Computed values

GFN1-xTB (tight binding) run on InB5N6 [P-62m], 2 GPa (remark: doubtful) finished: directional harmonic mean hole mass ⟨1/m_h*⟩⁻¹ = 1.174 m0
DFT-PBEsol run on MoZr2Ti2C5 [R3m], +3% (0001) biaxial strain, out-of-plane dimension fixed finished: average nearest-neighbor distance ⟨d_NN⟩ = 2.249 Å, minimum distance from Ti to its nearest neighbors = 2.230 Å, longest Ti bond length in the first coordination shell = 2.248 Å
MACE-MPA-0 (machine-learned potential) run on Al3Ga4N4P3 [Cm] finished: atomic volume = 14.7 Å³/atom
EAM (force field) run on AgNi [Pm-3m] (remark: without LO-TO splitting) finished: top zone-centre optical mode = 204 cm-1
DFT-PBEsol run on CdYCsN2 [P-4m2] (remark: doubtful: the gap is so narrow that the bands may be inverted) finished: electron effective mass = 0.23 m0
DFT-r2SCAN run on ordered AlP0.5As0.5 [P-4m2], in the Ga2PAs lattice finished: directional harmonic mean hole mass ⟨1/m_h*⟩⁻¹ = 0.321 m0
DFT-PBEsol run on ordered Cd0.5Hg0.5S [P3m1], uniaxial strain ∥ [11-20]: +2%, transverse dimensions constant finished: ΔE vs. the undeformed cell = 2.336 meV/atom, tension-positive uniaxial stress = 1.663 GPa
HSE06@PBE run on ordered Sn0.25Si0.75 [R3] finished: calculated band gap = 0.79 eV
PW91 run on Sb2ScAlO6 [C2/m] (remark: doubtful) finished: directional harmonic mean hole mass ⟨1/m_h*⟩⁻¹ = 1.573 m0
DFT-PBE run on Hg3Zn5S8 [P3m1] finished: atomic volume = 22.6 Å³/atom
WC run on MoTiN2 [P-6m2] finished: incompressibility = 270 GPa
MACE-MPA-0 (machine-learned potential) run on Ti2Ta4N3 [C2/m] finished: Hill shear modulus = 109.9 GPa, isotropic Young's modulus in the Voigt–Reuss–Hill (VRH) scheme = 291.1 GPa, Poisson's ratio (Hill) = 0.324, polycrystalline P-wave velocity = 5.903 km s⁻¹, transverse sound velocity v_t of the polycrystalline aggregate = 3.013 km s⁻¹, Debye temperature from elastic constants = 426.1 K